Simulation summary

short-circuited Rh/o-Hf0.5Zr0.5O2/Rh heterostructure (polar Pca2_1 phase, all layers (111)-oriented), 6 cation planes thick, ordered alloy, fcc Rh strained to fit the film, abrupt single-domain model, polarization counted from cubic fluorite, polarized from bottom to top, with one O vacancy in the outermost layer at the top interface, one per 45 Å², neutral cell by RPBE on r2SCAN+rVV10 geometries (remark: not checked against measurements) -> formation energy of a vacancy with respect to O2 at 0 K, without correction 2.89 eV
a shorted capacitor of polar (Pca21) Hf0.5Zr0.5O2 (001) between Ti-ended TiN(111) electrodes, 8 cation planes thick, ordered alloy, rock-salt TiN strained to fit the film, abrupt single-domain model, polarization counted from cubic fluorite, polarized from bottom to top, with one O vacancy between cation planes 4 and 5 from the bottom, on a site that is fourfold in the bulk, one per 79 Å², neutral cell by LDA on r2SCAN+rVV10 geometries (remark: not checked against measurements; the film became distorted at an interface) -> formation energy of a vacancy with respect to O2 at 0 K, without correction 6.53 eV